1. SrTiO3(010) slab (P21/m, No. 11), 7.7 Å thick: r²SCAN electron affinity (EA) 1.4 eV; vs experiment: SrTiO3 (Pm-3m): electron affinity = 3.9 eV